Simulation summary

With r2SCAN, we obtain for Pd on the Hf site in m-HfO<sub>2</sub> (spin-polarized, total moment 0 μB at charge state 0 and 1 μB at charge state -1) a mass-weighted displacement ΔQ between the charge states (0/-1) of 2.07 amu^½ Å and a largest displacement of an atom between the charge states (0/-1) of 0.22 Å. Calculations on a vacuum-separated Hf<sub>0.5</sub>Zr<sub>0.5</sub>O<sub>2</sub> (001) slab containing 6 cation planes and constructed from the tetragonal structure (space group P42/nmc) (clean film at a biaxial strain of -1.5%, Hf planes alternating with Zr planes, indexed to a 3.6 × 3.6 × 5.2 Å bulk cell) with r²SCAN+rVV10 (remark: not checked against measurements) yield an in-plane stress along the cell's 4.99 Å edge (of the equally strained bulk crystal, positive if tensile) of -9.58 GPa, an in-plane stress perpendicular to the cell's 4.99 Å edge (of the equally strained bulk crystal, positive if tensile) of -9.56 GPa, an in-plane shear stress magnitude along the cell's 4.99 Å edge (of the equally strained bulk crystal) of 0.04 GPa, a surface stress along the cell's 4.99 Å edge (positive if tensile) of 2.97 N/m, a surface stress perpendicular to the cell's 4.99 Å edge (positive if tensile) of 3.04 N/m and a magnitude of the shear surface stress along the cell's 4.99 Å edge of 5.94 N/m. With optB88-vdW//rev-vdW-DF2, we obtain for bond scission in SiHBr<sub>3</sub>* yielding SiHBr<sub>2</sub>* + Br* on Si-terminated TiSi(210) (axes chosen so that b < c < a) (remark: not checked against measurements) a reaction energy (each species adsorbed separately) of -0.78 eV. Calculations on the gas-phase dissociative ionization e⁻ + EtNH2 → NHEt⁺ (rearranged) + H + 2 e⁻ (parent molecule: ethylamine) with B2GP-PLYP-D3(BJ)//ωB97X-D3(BJ) (remark: this method's mean absolute error is over its lab check's limit) yield a thermochemical threshold energy at 0 K of 9.43 eV. Calculations on an O atom (bonded to 4 In; 2.91 Å from the defect) at interstitial H (charge +1; as a hydroxyl; nearest metals In at 2.5 Å, In at 2.6 Å, In at 2.7 Å, In at 2.8 Å and In at 3.0 Å) in amorphous In2O3 with r2SCAN (remark: not checked against measurements; a learned potential made the glass; without the cell's charged background, about 0.2 eV higher per unit of positive charge; with the core hole its sign may differ) yield an initial-state O 1s binding-energy shift (relative to its element's mean in the defect-free film) of 0.54 eV and an initial-state O 1s binding-energy shift (relative to the same atom without the defect) of 0.02 eV. Calculations on one Ni atom on free-standing monolayer InSe with one Se vacancy in the upper face (where it lands from above, in a periodic sheet of 63 atoms) with HSE06+rVV10 on r²SCAN+rVV10 geometries yield a highest filled level relative to the vacuum (on the atom's side) of -6.07 eV and a lowest empty level relative to the vacuum (on the atom's side) of -4.25 eV. Calculations on an O vacancy near the interface of orthorhombic Hf<sub>0.5</sub>Zr<sub>0.5</sub>O<sub>2</sub>(100) on amorphous Al<sub>2</sub>O<sub>3</sub> (0.0 Å into the amorphous Al2O3 from interface 1, total charge 0, reaction: among the atoms of the O vacancy + H2, a step that breaks Al-H and Al-H and forms Zr-H and Hf-H) with RPBE + transition-state theory with a kT/h prefactor (remark: one path at one site in one model; a more direct path may be much lower; a higher saddle may be missing; more than one step, with one saddle converged; not checked against measurements) yield a log10 of the zero-point-corrected forward rate per second (at 125 °C) of 0.7 and a log10 of the zero-point-corrected forward rate per second (at 400 °C) of 5.9. With r²SCAN with a full core hole, we obtain for a random O atom in a-In-Ga-O (cation ratio In:Ga = 1:1) (pristine structure) (remark: such values missed their lab check; a learned potential made the glass) an onset of the O K-edge absorption (where the cross-section reaches 0.25 Mb, with 1 eV broadening, calibrated to ZnO's measured peak, mean over the 3 sites where it's bonded to 3 In) of 531.21 eV, an onset of the O K-edge absorption (where the cross-section reaches 0.25 Mb, with 1 eV broadening, calibrated to ZnO's measured peak, mean over the 5 sites where it's bonded to 3 In and 1 Ga) of 532.08 eV, an onset of the O K-edge absorption (where the cross-section reaches 0.25 Mb, with 1 eV broadening, calibrated to ZnO's measured peak, mean over the 8 sites where it's bonded to 1 In and 2 Ga) of 532.36 eV, a centroid of the O K-edge absorption (over 528 to 548 eV, with 1 eV broadening, calibrated to ZnO's measured peak, mean over 32 sites) of 538.53 eV, a centroid of the O K-edge absorption (over 528 to 548 eV, with 1 eV broadening, calibrated to ZnO's measured peak, lowest of 32 sites) of 537.82 eV and a centroid of the O K-edge absorption (over 528 to 548 eV, with 1 eV broadening, calibrated to ZnO's measured peak, highest of 32 sites) of 538.97 eV.